First-principles data

| crystal | symmetry | system | theory | remark | IP [eV] |
|---|---|---|---|---|---|
| Cu2MoSe4 | - | ultrathin sheet | r2SCAN meta-GGA | - | 5.45 |
| KMnSbI6 | P312 | (11-20) surface, 3.8 Å film | r2SCAN meta-GGA | doubtful: a label or description may not fit the structure that was computed | 6.24 |